DFT results

tetragonal Y2Ir3PtAl4 (space group P-4m2, #115) | r²SCAN | average interband dielectric loss factor ε″ over the 800–2500 nm band 33
LaSn2Bi3 (space group Pmc21) | r2SCAN+rVV10 | Drude plasma energy ħΩ_p 1.71 eV | RMS Fermi velocity 4.11 ×10⁵ m/s | product of electrical resistivity ρ and carrier mean free path λ 73.6 ×10⁻¹⁶ Ω m² | smallest principal plasma frequency 1.41 eV | max. plasma freq. 1.95 eV | ρλ product along the best axis 51.7 ×10⁻¹⁶ Ω m²
rhombohedral MgV(CO3)2 (space group R-3, #148) | r2SCAN+U | K0 121 GPa
cubic ErCu4Cd (space group F-43m, #216) | r²SCAN | mean Er Bader volume 14.8 Å³ | mean Cu Bader volume 14.1 Å³ | mean Cd Bader volume 18.7 Å³
monoclinic Fr2Te2Se3 (space group C2/m, #12) | r2SCAN+rVV10 | heat of formation -0.67 eV per atom
triclinic KTl2TiCl6 (space group P-1, #2) | r2SCAN+U+rVV10 | volume 28.5 Å3/atom
trigonal La3Cu2Ag (space group P-3m1, #164) | r²SCAN | L* (CIELAB colour) 77 | a* (CIELAB colour) -5 | CIELAB b* 3 | chroma C* 6
triclinic AuPI3 (space group P-1, #2) | r2SCAN+rVV10 | volume 33.4 Å3/atom